At the transition-state theory on r2SCAN+rVV10 (no better than guessing on published processes) level, the initial uptake of tricarbonyl(trimethylenemethane)ruthenium after the inhibitor acetylacetone (enol) (100 Pa; a full layer wherever it stays) on bare Ru(0001) surface relative to the β-Si$_{3}$N$_{4}$(0001) surface with OH and NH densities of 6.0 and 6.0 nm⁻² (precursor pressure of 10 Pa) (remark: this method missed its lab check on sticking probabilities; first steps on ideal surfaces, not a film's selectivity; the limits are for a further step that takes 1 s or no time; the slab has a lower form; this approach missed its lab check on selectivity; uptake on Ru(0001) is rough; uptake on hydroxylated Si3N4 may be too low) shows a lower limit of log10 of the uptake rate on Ru(0001) over that on hydroxylated Si3N4 (350 °C) of 4.6 and a upper limit of log10 of the uptake rate on Ru(0001) over that on hydroxylated Si3N4 (350 °C) of 7.0.